Computed values

Q: What does PBEsol on HSE06 geometries give for Te_O in c-indium(III) oxide (charge +1, spin 1/2, about C1 symmetry, nucleus: In with 6 O at 2.16 to 2.21 Å, 5.2 Å from the atom with the most spin) (remark: this charge is never the stable one)?
A: The e²Qq/h of ¹¹⁵In is 144 MHz and the spin density integrated over the atom's Voronoi cell is 0.005 electrons.